We ran BEEF-vdW on ordered RbMg$_{0.5}$Cd$_{0.5}$As (P-4m2) and found that its bulk modulus is 22 GPa. When LiSr$_2$AuO$_4$ (P4/mmm) is calculated with HSE06, the bulk modulus is 96 GPa. We ran PET-OMAD-S+D3(BJ) (machine-learned potential) on Hf3S4Se2 (Cm) and found that its bulk modulus is 45 GPa. When TiNbMoZn (P4mm) is calculated with PET-OMat-S (machine-learned potential), the bulk modulus is 142 GPa. We ran PBEsol on Ag$_3$Bi (Pmmn) and found that its bulk modulus is 86 GPa. When NiAlH$_6$ (R-3) is calculated with PBEsol, the bulk modulus is 33 GPa. When LaLu$_4$AgS$_8$ (R3m) is calculated with PET-OMat-S (machine-learned potential), the bulk modulus is 59 GPa. When MgLiCuZn (F-43m) is calculated with HISS, the bulk modulus is 49 GPa. We ran PBEsol on Lu$_2$RhNi$_3$ (R-3m) and found that its bulk modulus is 156 GPa. We ran PBEsol on ordered Hg$_{0.5}$Zn$_{0.5}$S (P3m1) and found that its bulk modulus is 66 GPa. When RbInBr$_3$ (Imm2) is calculated with PBEsol, the bulk modulus is 6 GPa. We ran HSE06 on Ir$_2$NiAgAl$_4$ (Cmmm) and found that its bulk modulus is 181 GPa. We ran SevenNet-0 (machine-learned potential) on ScCu$_5$ (P6/mmm) and found that its bulk modulus is 108 GPa. We ran PBEsol on Co$_4$CuAgAl$_4$ (Pm) and found that its bulk modulus is 146 GPa. When TaV$_4$ (I4/m) is calculated with PET-MAD-S 1.6 (machine-learned potential), the bulk modulus is 146 GPa. When AlGaPBi (Cc) is calculated with PET-MAD-S 1.6 (machine-learned potential), the bulk modulus is 58 GPa.